First-principles data

Task: estimate the r²SCAN+rVV10 result for a MgScNi(10-10) slab [P-62m] (film thickness 6.1 Å).
Answer: surface energy per unit area 1.50 J/m^2